Simulation summary

HSE predicts that GaAl3P2Bi2 in No. 160 (+0.75% (0001) biaxial strain) has a calculated band gap of 0.00 eV.
r²SCAN gives WIn2SbO8 in No. 65 (remark: without LO-TO splitting) a highest zone-center phonon of 809 cm-1.
r2SCAN+rVV10 predicts that Rh4As4Se3S in No. 146 (remark: doubtful: it includes the strain energy of another functional's geometry) has a formation energy of -0.69 eV/atom.
HSE predicts that CuInSe2 in No. 156 (remark: doubtful: it includes the strain energy of another functional's geometry) has a formation energy of -0.52 eV/atom. Experiment gives CuInSe2 (I-42d) a formation enthalpy of -200 kJ/mol.
MACE-MPA-0 (machine-learned potential) gives Cu2ZnSnS2Te2 in No. 42 a formation energy of -0.32 eV/atom.
HSE predicts that ZnCd4SeTe4 in Imm2 (remark: without LO-TO splitting) has a highest zone-center phonon of 185 cm-1.
HSE predicts that Sc2InGaO6 in No. 164 (1.5 GPa) has a volume of 12.0 Å³/atom.
AM05 predicts that LuNiGa in P-6m2 has a volume of 16.9 Å³/atom.
MACE-MPA-0+D3(BJ) (machine-learned potential) predicts that Se2S in C2 (+2.4% biaxial strain in the (010) plane) has an energy relative to the unstrained cell of 3.264 meV/atom and a mean in-plane stress, positive in tension of 0.754 GPa.
r²SCAN predicts that Ti3Mo5 in No. 65 has a density of states within about 0.2 eV of the Fermi level of 1.236 states/eV per atom.
LDA gives scheelite-type YAsO4 in I41/a a hole mass (harmonic mean over directions) of 1.729 m_e, a shear modulus (Hill average) of 81.01 GPa, a Young's modulus (Hill average) of 210.1 GPa, an elastic constant C11 of 293.6 GPa and an elastic constant C12 of 141.4 GPa.
MACE-MPA-0 (machine-learned potential) predicts that BaLaMg2 in No. 123 has an elastic constant C44 of 21.95 GPa, a Poisson's ratio (Hill average) of 0.261, a longitudinal speed of sound in a polycrystal of 3.404 km/s, a transverse speed of sound in a polycrystal of 1.935 km/s and an elastic Debye temperature of 195.6 K.